formula; system; method; remark; result
TiN(111), with a full layer of NH in the places of the next N; reaction N-H* + MoO2Cl2 → N-MoO2Cl* + HCl, 0.93 nm² cell, gas at 10 Pa; transition-state theory on r2SCAN+rVV10; this method missed its lab check on sticking probabilities; "log10 of the reverse rate constant in s⁻¹ (250 °C) -0.9; log10 of the reaction probability per collision (250 °C) -5.8"
bare Mo(110); reaction InCp → In* + C5H5* (InCp = (cyclopentadienyl)indium), 1.12 nm² cell, gas at 10 Pa; transition-state theory on optB88-vdW//r2SCAN+rVV10; "r2SCAN+rVV10 missed its lab check on sticking probabilities; a higher saddle may lie on the way"; "log10 of the reverse rate constant in s⁻¹ (250 °C) 2.0; log10 of the reaction probability per collision (250 °C) 0.0"
Cu(111) (clean surface); "reaction [C4H9O3P]H* + RuO4 → [C4H9O3P]RuO3(OH)* at a full inhibitor layer of butylphosphonic acid (bound by BuPO3H2 → PC4H10O3* + ½ H2; 5.4 per nm²), less one molecule per cell,, in-plane cell area 1.48 nm², pressure of the gas 10 Pa"; transition-state theory on r2SCAN+rVV10; "not checked against measurements; from a constrained structure, not a true saddle; its electronic state is in doubt; the rate leaves out the wait in a deeper state, so may be far too fast; the reference layer relaxed to a lower form; the top may be a constrained point on the way into the layer; with estimated vibrations"; "log10 of the reverse rate constant in s⁻¹ (250 °C) -7.4; log10 of the reaction probability per collision (250 °C) -1.1"
bare W(110); "reaction [C5H7O2]* + MoOCl4 → Cl* + [C5H7O2]MoOCl3* at a full inhibitor layer of acetylacetone (enol) (bound by Hacac → C5H7O2* + ½ H2; 2.7 per nm²), 1.48 nm² cell, gas at 10 Pa"; transition-state theory on optB88-vdW//r2SCAN+rVV10; "not checked against measurements; each molecule is taken to wait as the bound ion; from a constrained structure, not a true saddle; other bonds change too; the top may be a constrained point on the way into the layer; with estimated vibrations"; log10 of the reverse rate constant in s⁻¹ (400 °C) 11.1
amorphous HfO2 with 6.7 OH per nm²; "reaction [C2H3O2]* + Hf(OtBu)4 → OtBu* + [C2H3O2]Hf(OtBu)3* (Hf(OtBu)4 = tetrakis(tert-butoxo)hafnium) at a full inhibitor layer of acetic acid (bound by AcOH + OH* → C2H3O2* + H2O; 6.7 per nm²), 1.19 nm² cell, gas at 10 Pa"; transition-state theory on HSE06-D3(BJ)//r2SCAN+rVV10; "not checked against measurements; from a constrained structure, not a true saddle; one patch of a glass that a learned potential made; other bonds change too; with estimated vibrations"; log10 of the reverse rate constant in s⁻¹ (250 °C) 11.0
Ru(0001) (clean surface); "reaction HfCp(NMe2)3 → C11H22HfN3* + H* (by C-H scission; HfCp(NMe2)3 = (cyclopentadienyl)tris(dimethylamido)hafnium) at a full inhibitor layer of benzaldehyde (bound by benzaldehyde → C7H5O* + ½ H2; 2.5 per nm²), in-plane cell area 1.57 nm², pressure of the gas 10 Pa"; transition-state theory on rev-vdW-DF2//r2SCAN+rVV10; "not checked against measurements; a product has no bond to the surface, and might desorb; with estimated vibrations"; log10 of the reverse rate constant in s⁻¹ (250 °C) 8.7
a-Si3N4 with 4.3 NH2/nm² and 4.3 NH/nm²; "reaction N-H* + Hf(NEtMe)4 → N-Hf(NEtMe)3* + HNEtMe (Hf(NEtMe)4 = tetrakis(ethylmethylamido)hafnium) at a full inhibitor layer of acetic acid (bound by AcOH + NH2* → C2H3O2* + NH3; 4.3 per nm²), less one molecule per cell,, in-plane cell area 1.16 nm², pressure of the gas 10 Pa"; transition-state theory on optB88-vdW//r2SCAN+rVV10; "not checked against measurements; its edge-sharing tetrahedra may be unusually reactive; one patch of a glass that a learned potential made; the slab has a lower form; with estimated vibrations"; "log10 of the reverse rate constant in s⁻¹ (250 °C) 12.6; log10 of the reaction probability per collision (250 °C) -7.9"
amorphous SiO2 with 4.1 OH per nm²; reaction O-H* + HfCp(NMe2)3 → O-Hf(C5H5)(NMe2)2* + HNMe2 (HfCp(NMe2)3 = (cyclopentadienyl)tris(dimethylamido)hafnium), 1.45 nm² cell, gas at 10 Pa; transition-state theory on ωB97M-V//r2SCAN+rVV10; "r2SCAN+rVV10 missed its lab check on sticking probabilities; one patch of a glass that a learned potential made; the slab has a lower form"; "log10 of the reverse rate constant in s⁻¹ (250 °C) 8.3; log10 of the reaction probability per collision (250 °C) 0.0"